With DFT-r2SCAN, we obtain for Si diffusion along the Σ11 (332)[1-10] symmetric tilt grain boundary in bcc Mo (remark: this method missed its lab check) a segregation energy from its most stable site in bulk Mo (negative if bound) of -0.68 eV.